| formula | case | method | remark | result |
|---|---|---|---|---|
| amorphous HfO2 with 6.7 OH per nm² | band of the O-H stretch of weakly hydrogen-bonded OH bonded to two Hf (the higher in wavenumber of 2 such; 2 modes per cell) at the reacting site before the step O-H* + O-HfCl3* → (O)2HfCl2* + HCl (earlier: HfCl4 binds at O-H and loses Cl as HCl), 1.2 nm² cell | r2SCAN+rVV10 | one small patch, and a learned potential made the glass | mean length of the bonds involved in the stretch 0.965 Å; Cartesian harmonic force constant k coupling the two atoms along their bond 47.8 eV/Å²; hydrogen-bonding distance H···Cl/O 2.57 Å |
| amorphous InGaZnO4 with 6.9 OH per nm² | band of the Mo-O stretch of O bonded to Mo (the higher in wavenumber of 2 such; one mode per cell) at the reacting site after the step O-H* + O-MoO2Cl* → (O)2MoO2* + HCl (earlier: MoO2Cl2 binds at O-H and loses Cl as HCl), 1.2 nm² cell | DFT (PBEsol) | one small patch, and a learned potential made the glass; the product may have lower forms | mean length of the bonds involved in the stretch 1.695 Å |